a neutral Ru atom interacting with a neutral La atom in vacuum (lowest state found, referenced to the free atoms) was studied in scalar-relativistic ωB97M-V (remark: not checked against measurements), where its interaction energy at a separation of 1.4 Å equals 29.71 eV, its interaction energy at a separation of 1.5 Å equals 14.98 eV, its interaction energy at a separation of 1.6 Å equals 5.894 eV, its interaction energy at a separation of 1.8 Å equals -2.637 eV and its interaction energy at a separation of 2 Å equals -4.840 eV.

An O atom (bonded to 1 In, 1 Ga and 1 Zn at 1.86 to 2.05 Å) in amorphous InGaZnO4 (cooled at 3 K/ps) (defect-free, quenched sample 5) was studied in LAK on r2SCAN geometries (remark: such values missed their lab check; a learned potential made the glass), where its C_Q(¹⁷O) equals 4.44 MHz.

Within DD-RSH-CAM, Ba_Si in 4H-silicon carbide (space group P6₃mc, no. 186) (substitutional site 2a, coordination number 4 with C ligands, mean bond length at the site 1.88 Å) is found to have a Ba–C nearest-neighbour bond length for charge -1 of 2.39 Å, a barium displacement from the lattice site in the -1 charge state of 0.15 Å, a Ba–C nearest-neighbour bond length for charge -2 of 2.41 Å and a barium displacement from the lattice site in the -2 charge state of 0.07 Å.

the reaction PhEt* + O* → cyclo[C(CH2CH2)CHCHCHCHCH]* + OH* on Ru(10-15) (PhEt: ethylbenzene) was studied in optB88-vdW//rev-vdW-DF2 (remark: the same calculation in rev-vdW-DF2 missed its lab check), where its E_TS − E_IS, with the reactants adsorbed separately as the initial state equals 1.58 eV.